We ran r²SCAN+rVV10//rev-vdW-DF2 on the reaction Mo(CH2CHCH2)Cp(CO)2* → Mo(CH2CHCH2)(CO)2* + (Cp)* on Mo(110) (remark: the same calculation in rev-vdW-DF2 missed its lab check; it probably has a faster way to split; DFT didn't follow the whole path) and found that its E_a from the adsorbed reactant is 1.61 eV and its transition-state energy relative to the gas-phase reactant is -4.14 eV. When CH2CCCHCHCHCC(a) → CH2CCCHCHCH(a) + C2(a), IrAl(110), Al/Ir termination is calculated with r²SCAN+rVV10//rev-vdW-DF2 (remark: the same calculation in rev-vdW-DF2 missed its lab check), the E_a from the adsorbed reactant is 1.20 eV. We ran RPBE//rev-vdW-DF2 on cyclo[C(CH3)CH2CH2CH2CH]* + * → cyclo[C(CH3)CH2CH2CHCH]* + H* over Pt(111) and found that its E_a from the adsorbed reactant is 0.83 eV and its transition-state energy relative to the gas-phase reactant is 0.82 eV. When *HN(CH3)2 → *N(CH3)2 + *H on the N/Ti-terminated TiN(100) facet is calculated with rev-vdW-DF2 (remark: this method missed its lab check), the E_a from the adsorbed reactant is 1.11 eV and the transition-state energy relative to the gas-phase reactant is 0.08 eV.